Computed values

## interstitial O atom in the vicinity of the a-ZrO2/a-Al2O3 interface, a-ZrO2, 5.3 Å from interface 1, bonding 1 O + 2 Zr (charge +2) / 3 Zr (charge -2)
r2SCAN results
remark: one site in one model; a metastable level in HSE06; not converged with the cell's size; its depth differs with its charge; the same calculation in HSE06 missed its lab check
(0/-1) charge transition level above the a-ZrO2 VBM: 1.57 eV